Calculated properties

Re-Rh compound ReRh2 in Cmcm
functional: DFT-r2SCAN
distance from Rh to its farthest first-shell neighbor: 2.766 Å

V-Fe-Rh-Pt compound VFeRhPt in Pmmm, -0.5% axial strain in the [001] direction
functional: DFT-r2SCAN
remark: doubtful
distance from Rh to its farthest first-shell neighbor: 2.717 Å
mean strain normal to the load axis: 0.165 %

Ru2RhNiAl4 in Pmm2
functional: DFT-r2SCAN
distance from Rh to its farthest first-shell neighbor: 3.009 Å

yttrium rhodium carbide YRhC2 in Amm2, +2% axial strain in the [010] direction
functional: DFT-r2SCAN
distance from Rh to its farthest first-shell neighbor: 2.133 Å
mean strain normal to the load axis: -0.743 %

RhO2F6 in P-1, at 2 GPa
functional: rVV10
distance from Rh to its farthest first-shell neighbor: 1.889 Å
volumetric change: -8.764 %

TiRhCu in C2/c, +1.5% biaxial strain in the (010) plane
functional: DFT-r2SCAN
distance from Rh to its farthest first-shell neighbor: 3.040 Å
out-of-plane strain normal to (010): -1.150 %

Mg-Y-Rh compound MgY2Rh2 in Immm
functional: DFT-r2SCAN
distance from Rh to its farthest first-shell neighbor: 3.223 Å

Ru-Rh-Pt-Al compound RuRhPtAl3 in Amm2, -1.5% (001) biaxial strain
functional: DFT-r2SCAN
distance from Rh to its farthest first-shell neighbor: 3.038 Å
out-of-plane strain normal to (001): 1.212 %

Ba4RhAsBrCl in P2/m, +1% axial strain in the [010] direction
functional: DFT-r2SCAN
distance from Rh to its farthest first-shell neighbor: 3.135 Å
mean strain normal to the load axis: -0.303 %

Ta-Co-Rh compound TaCoRh in C2/m, -0.5% (001) biaxial strain
functional: DFT-r2SCAN
distance from Rh to its farthest first-shell neighbor: 2.777 Å
out-of-plane strain normal to (001): 0.443 %